At the r2SCAN+rVV10 level, the reaction Ga-O + H2 → Ga-H + H-O of one molecule with one Ga-O bond in vitreous Ga₂O₃ (after reaction at a single typical 1.84 Å bond, target Ga originally 5-fold coordinated by O, leaving O 3-fold by Ga at 99° and 129° to the bond) (remark: a learned potential made the glass; reducing the cations instead may be far more favourable; the attacked bond doesn't fully break) shows a net Bader charge of the gallium atom under attack of 1.84 e, a leaving O Bader charge of -1.29 e, a Bader effective charge of the attacking H atom from the molecule of -0.45 e and a Bader effective charge of the H atom that undergoes transfer of 0.62 e.